Computed values

1. complex of one oxygen vacancy and 2 hydrogen atoms near the a-HfO2/a-SiO2 interface, 2.7 Å into the amorphous HfO2 from interface 1: TASK (remark: one site in one model; a metastable level in HSE06; the same calculation in HSE06 missed its lab check) ε(+1/0) − E_VBM, a-HfO2 1.69 eV, ε(-1/-2) − E_VBM, a-HfO2 4.31 eV
2. rock-salt SrO with 2 Be for Sr in 16 formula units, one quasi-random cell, stress-free, space group P-1, pseudocubic axes a ≤ b ≤ c, single domain at 0 K and fixed strain: LDA (remark: the same calculation in r2SCAN+rVV10 missed its lab check) smallest eigenvalue of the static dielectric tensor 14.0, principal static dielectric constant ε_2 (ε_1 ≤ ε_2 ≤ ε_3) 14.6, largest principal static dielectric constant 15.5
3. pristine monoclinic HfO2(-111), one impact of a neutral 50 eV Ar atom, incident at 75° from the normal, on a line that passes 0.52 Å from O at the top and 1.84 Å from Hf 0.9 Å below the top, slab at 0 K, depths below the host's highest atom, negative above it: r²SCAN molecular dynamics (remark: one trajectory, not a mean) net potential-energy increase ΔE_p after 112.5 fs 15.94 eV, net potential-energy increase ΔE_p after 152.7 fs 13.65 eV, net potential-energy increase ΔE_p after 276.3 fs 9.82 eV
4. a-In–Ga–Zn–O with cation ratio In:Ga:Zn = 1:1:4, In atom (bonded to 5 O at 2.07 to 2.19 Å), defect-free, quenched sample 5: HSE06 on r²SCAN geometries (remark: such values missed their lab check, which had only other elements; a learned potential made the glass) ¹¹⁵In NMR quadrupolar coupling parameter C_Q 101 MHz
5. a-ZrO2, reaction Zr-O + H2S → Zr-SH + H-O of one molecule with one Zr-O bond, mean over 2 typical bonds: rev-vdW-DF2 on r²SCAN+rVV10 geometries (remark: barely checked against measurements; a learned potential made the glass; probably about 0.2 eV too low, to judge by coupled cluster on molecules; the search is unsure in glasses with a metal; many such bonds gave no path; the molecule may have easier ways to react; at some sites the attacked bond doesn't fully break; at some sites a higher saddle may lie on the way) energy of the activated complex relative to the free gas and the bare glass 3.40 eV
6. bare Co(0001), O atom (bonded to C, and to Co of the surface; one of 3 alike) of intact adsorbed W(CO)6, coverage 1.19 per nm²: r²SCAN+rVV10 (remark: at best metastable, as a reacted form is lower) oxygen–carbon bond length 1.21 angstrom, O–Co bond length to the surface 2.18 angstrom, z − z(top heavy atom of the adsorbate-free surface) 2.2 angstrom
7. amorphous In-Ga-Zn oxide (In:Ga:Zn = 3:2:1), In atom (with a share of the trapped electrons; neighbours O at 2.13, 2.14, 2.37 and 2.54 Å; nearest metal In at 2.88 Å; 3.0 Å from the defect) at interstitial H (charge -1; as a hydroxyl; nearest metals Zn at 2.4 Å, Zn at 2.6 Å, Ga at 2.7 Å, In at 2.7 Å and In at 3.0 Å): r2SCAN (remark: a learned potential made the glass; metals trap two of the electrons, and in HSE06 such forms are almost never as stable as charge +1; includes a lasting rearrangement of the glass) Δn_s in the atomic sphere relative to the same atom without the defect 0.16
8. GaN, nearest-neighbor Ca(Ga)–Sn(Ga) pair, charge +1, spin 1/2, about C1 symmetry, nucleus: Ga with 4 N at 1.93 to 1.95 Å, 4.65 Å from the atom with the most spin: r²SCAN on HSE06 geometries (remark: the isotropic part lacks core polarization; in a test radical the isotropic part was over 25% off the all-electron value) isotropic hf interaction constant a of ⁶⁹Ga -15.8 MHz, dipolar hyperfine coupling T(⁶⁹Ga) (A∥ = A_iso + 2T) 3.42 MHz
9. interfacial diffusion of W at the Cu(111)/β-Si3N4(0001) coincidence interface, matched at 9:1 surface cells, rotated by 0°, Si3N4 strained by -0.3% and -0.3%: RPBE (remark: the same calculation in r2SCAN missed its lab check; an idealized interface) energy of the segregated solute minus that at its most stable site in bulk Cu -0.65 eV
10. 4H-SiC(11-20) with hydrogen surface termination, reaction SiH2Cl2(g) + H* → SiH2Cl* + HCl(g) (exchange with a surface group; the molecule's Si atom gives one of its own H atoms to the leaving group, and takes the surface's) at a surface Si atom, 1.07 nm² cell: r²SCAN+rVV10 change in zero-point energy from the adsorbed initial state to the transition state -0.11 eV, ZPE(TS) − ZPE(separated reactants) -0.10 eV, vibrational zero-point contribution to the adsorption energy ΔE_ads in the pre-reaction complex 0.01 eV, zero-point vibrational energy (ZPVE) correction to the energy of reaction, from separated reactants to separated products -0.07 eV
11. adsorbate-free Al(111) surface, ordered monolayer of the carboxylic acid C12H24O2 (R-COOH → RCOO* + ½ H2, R = undecyl), 3.63 molecules per nm², 1 per cell: rev-vdW-DF2 (remark: this kind of calculation missed its lab check; such changes were mostly too negative; a thicker slab binds a little more weakly) work function change upon coating -1.37 eV
12. β-Ga2O3 in C2/m, S on O's site, charge +3, spin 1/2, on the O site with 3 Ga at a mean 1.91 Å, about C1 symmetry, nucleus: Ga with 5 O at 1.88 to 2.03 Å, 2.92 Å from the atom with the most spin: HSE06 (remark: this charge is never the stable one) ⁶⁹Ga quadrupolar coupling constant C_Q 21.8 MHz, electric field gradient asymmetry parameter 0.57, Voronoi spin population of the atom 0.004 electrons, local s-channel spin population (PAW-sphere projection) -0.001 electrons, atomic p spin population ρ_p (PAW sphere) -0.001 electrons, atomic d spin population ρ_d (PAW sphere) 0.001 electrons
13. gaseous MgCp(SiH3)⁻, doublet, anion of: (cyclopentadienyl)(silyl)magnesium: ωB97X-D3(BJ) shortest center-to-ligand Mg-C distance 2.467 angstrom, longest Mg–C distance from the central atom to a ligand 2.487 angstrom, Mg-Si internuclear distance 2.646 angstrom, ∠(Cp_cent–Mg–Si) 118 °
14. amorphous In-Ga-Zn oxide (In:Ga:Zn = 2:1:1), O atom (bonded to 1 In, 2 Ga and 1 Zn; 2.93 Å from the defect) at an O vacancy with one H 2.1 Å away (charge -1; as H on metal; the missing O was bonded to 2 Ga and 1 Zn; the metals nearest to the vacant site are Ga at 1.6 Å, Zn at 1.9 Å, Ga at 1.9 Å, Ga at 2.7 Å and Zn at 3.4 Å): HSE06 on r²SCAN geometries (remark: such values missed their lab check; a learned potential made the glass; it may ionize in a larger cell; metals trap two of the electrons, and in HSE06 such forms are almost never as stable as charge +1) NQCC C_Q for ¹⁷O 2.03 MHz
15. amorphous gallium zinc oxide (Ga:Zn = 5:1 in atomic ratio) with interstitial chlorine, Fermi level at the conduction band minimum, against ½Cl2: HSE06 (relaxed in HSE06) (remark: a learned potential made the glass; not checked against measurements) standard deviation of the site-dependent formation energy for the charge state q = -1 0.23 eV
16. beta-Si3N4 in P63/m, Si on N's site next to Ti on Si's site, charge +3, spin 1, on the N site with 3 Si at a mean 1.74 Å, about Cs symmetry, nucleus: Si with 4 N at 1.70 to 1.79 Å, 3.13 Å from the atom with the most spin, mean of 2 alike: HSE06 Voronoi spin population of the atom 0.004 electrons, atomic d spin population ρ_d (PAW sphere) 0.001 electrons
17. Pt(111) with adsorbed PtI2: RPBE//rev-vdW-DF2 (remark: the same calculation in rev-vdW-DF2 missed its lab check) ΔE_ads (negative for stable adsorption) -2.71 eV, formation energy w.r.t. Pt(s) + HI(g) + H2(g) -1.59 eV
18. F-terminated amorphous Al2O3 (7.2 F nm⁻²), surface Al atom (bonded to F and 4 O, and to O of the adsorbate; 1.8 Å below the adsorbate-free surface's top heavy atom) beside intact adsorbed W(CO)6, coverage 0.90 per nm²: PBEsol ΔSCF on r²SCAN+rVV10 geometries (remark: its lab check passed, but had no case like this; one small patch, and a learned potential made the glass; the surface is metastable, as it has a lower form) binding energy offset of the aluminum 2p3/2 photoemission peak from the substrate's own peak 0.68 eV
19. polar o-HfO2 with 6.25% of the cations replaced by K and 4.69% of the O sites left vacant as compensation, stress-free, one quasi-random Hf30K2O61 cell, single domain, axis 1 the long one and 3 along the polarization as counted from fluorite: PBEsol (remark: not checked against measurements; the polar phase is strongly distorted) elastic modulus C44 69 GPa, elastic modulus C55 71 GPa, elastic modulus C66 81 GPa
20. SiH2I2(ads) → SiH2I(ads) + I(ads) on C54 TiSi2(111) (Si termination, CH3 precoverage 10.3 nm⁻²), 1.36 nm² cell: optB88-vdW//rev-vdW-DF2 (remark: the same calculation in rev-vdW-DF2 missed its lab check on clean surfaces' barriers; the layer has a lower arrangement that the search missed; the surface itself rearranges; counts from the reactant's rearranged layer; may include a further rebuilding of the surface; the barrier may be too low, as DFT didn't follow the whole path) transition-state energy relative to the gas-phase reactant 1.14 eV
21. a-In–Ga–Zn–O with cation ratio In:Ga:Zn = 5:1:6, Zn atom (bonded to 4 O; 3.81 Å from the defect) at interstitial H (charge -1; as a hydroxyl; nearest metals Zn at 2.3 Å, Zn at 2.6 Å, In at 2.7 Å, In at 2.9 Å and In at 2.9 Å): LAK on r²SCAN geometries (remark: such values missed their lab check; a learned potential made the glass; it may ionize in a larger cell; metals trap two of the electrons, and in HSE06 such forms are almost never as stable as charge +1; includes a lasting rearrangement of the glass) ⁶⁷Zn quadrupole coupling constant (C_Q) 16.9 MHz
22. a-In–Ga–Zn–O with cation ratio In:Ga:Zn = 10:1:1, In atom (with a share of the trapped electrons; neighbours O at 2.12, 2.12 and 2.14 Å; nearest metal Ga at 2.69 Å; 2.64 Å from the defect) at interstitial H (charge -1; as a hydroxyl; nearest metals In at 2.6 Å, In at 2.6 Å, In at 2.8 Å, In at 2.9 Å and Zn at 2.9 Å): HSE06 on r²SCAN geometries (remark: such values missed their lab check, which had only other elements; a learned potential made the glass; metals trap two of the electrons, and in HSE06 such forms are almost never as stable as charge +1; includes a lasting rearrangement of the glass) ¹¹⁵In NMR quadrupolar coupling parameter C_Q 262 MHz, quadrupolar asymmetry parameter η_Q 0.70
23. reaction Ru(EtCp)2* → Ru(cyclo[C(CHCH3)CHCHCHCH])(EtCp)* + H* on Al-terminated RuAl(100) precovered with 1.9 (EtCp) per nm², 1.61 nm² cell: rev-vdW-DF2 (remark: the layer has a lower arrangement that the search missed; the layer rearranges into a higher form than its reference, and a lower one may exist; the search may have missed a lower arrangement of the layer) r(C···H) of the scissile bond in the transition structure 1.55 angstrom, rigid-slab imaginary frequency at the first-order saddle point, given as a positive number 1327 cm⁻¹, net atomic Bader charges summed over the adsorbate in the transition state -0.66 e, ΔE_ZPE‡ for the forward reaction -0.18 eV
24. ZnMgO2 in Pmc21, Rh(Mg), an ordered alloy: HSE06 nearest-neighbour distance d_NN of Rh (neighbour: O), charge 0 2.12 angstrom, distance of the Rh atom from the lattice site, charge 0 0.03 angstrom
25. non-crystalline InGaZnO4 formed by cooling at 3 kelvin per picosecond, O atom (bonded to 2 In and 2 Ga; 2.96 Å from the defect) at an O vacancy holding one H (charge -1; as H on metal; the missing O was bonded to 1 In, 1 Ga and 1 Zn; nearest metals Zn at 1.7 Å, In at 2.0 Å, Ga at 2.6 Å, Ga at 3.4 Å and Ga at 3.6 Å): r2SCAN (remark: not checked against measurements; a learned potential made the glass; metals trap two of the electrons, and in HSE06 such forms are almost never as stable as charge +1; without the cell's charged background, about 0.2 eV higher per unit of positive charge; with the core hole its sign may differ) initial-state O 1s core-level binding energy shift relative to the O average in the defect-free film 0.38 eV, initial-state O 1s core-level binding energy shift relative to the same atom in the defect-free structure -0.05 eV
26. interstitial H defect near the a-Al2O3/β-Ga2O3 interface with (-201) orientation, 4.2 Å into the amorphous Al2O3 from interface 2, bonded to 1 O at charge +1, bonded to 2 Al at charge -1: HISS (remark: one site in one model; one charge is only metastable; its depth differs with its charge; the same calculation in HSE06 missed its lab check) thermodynamic transition level ε(+1/-1) relative to the β-Ga2O3 VBM 5.69 eV
27. GaAs, nearest-neighbor As(Ga)–H(i) pair, charge 0, spin 1/2, about C3v symmetry, nucleus: H with 1 As at 1.56 Å, part of the defect, 2.83 Å from the atom with the most spin: r²SCAN on HSE06 geometries (remark: this charge is never the stable one) isotropic component of the ¹H hyperfine tensor -6.84 MHz, axial component b of the ¹H hyperfine tensor (with A∥ = a + 2b) 0.75 MHz, Voronoi spin population of the atom 0.004 electrons
28. the reaction BH* → B* + H* on Ir(100): rev-vdW-DF2 (remark: not checked against measurements) reaction energy for separately adsorbed reactants and products -0.44 eV
29. Al3Nb in I4/mmm, D022 structure, under a constant hydrostatic pressure of 4 GPa, in tension along [100], other stresses relaxed, stress and strain counted from the hydrostatic state: r2SCAN H(ε = 1%) − H(ε = 0) in tension 1.1 meV/atom, H(ε = 2.5%) − H(ε = 0) in tension 7.0 meV/atom, H(ε = 5%) − H(ε = 0) in tension 27.4 meV/atom, H(ε = 7.5%) − H(ε = 0) in tension 60.0 meV/atom, H(ε = 10%) − H(ε = 0) in tension 103.3 meV/atom, H(ε = 12.5%) − H(ε = 0) in tension 155.4 meV/atom
30. AlH3(N(CH3)3) adsorbed on Mo(110) precovered with 14.3 Al per nm², 1.12 nm² cell: optB88-vdW//rev-vdW-DF2 (remark: the same calculation in rev-vdW-DF2 missed its lab check on clean surfaces; an adsorbed state may be short-lived; it may split as it lands) shift in adsorption energy vs. the clean surface (positive if weaker) 1.78 eV
31. otherwise H-terminated Si(110), band of the rock of SiH3 bonded to Si (2 modes per cell) at the reacting site after the step Si2H6(g) → Si2H5* + H* (at two bonded surface atoms (bare Si and bare Ge)), 1.3 nm² cell: PBEsol (remark: not checked against measurements; the product may have lower forms) per-cell infrared absorption intensity for light polarized normal to the surface 7.6 km/mol
32. low-cristobalite SiO2(101) (single-silanol coverage: 4.9 nm⁻²), band of the bend of OH bonded to Si (the higher in wavenumber of 2 such; one mode per cell) at the reacting site before the step Hf-O-H* + ZnEt2 → Hf-O-ZnEt* + C2H6 (earlier: HfCl4 binds at O-H and loses Cl as HCl, then H2O replaces the grafted group's Cl with OH, releasing HCl (three times)), 1.6 nm² cell: r²SCAN+rVV10 (remark: such values missed their lab check in r2SCAN+rVV10) harmonic frequency 1087 cm⁻¹, harmonic frequency with H replaced by D 809 cm⁻¹